- tetragonal Bi2AgY (#129), (100) surface, Bi2AgY-terminated, with Bi2AgY beneath: r²SCAN+rVV10 direction-averaged surface stress (tensile positive) 1.0 N/m